According to HSE06 hybrid DFT, Fe_Al in CuAu-ordered Ga0.5Al0.5As in P-4m2, tetragonal (an ordered alloy) has a distance from the Fe atom to its nearest neighbour, As (charge 0) of 2.44 Å, a displacement of the Fe atom from the lattice site (charge 0) of 0.01 Å, a distance from the Fe atom to its nearest neighbour, As (charge -1) of 2.46 Å and a displacement of the Fe atom from the lattice site (charge -1) of 0.01 Å.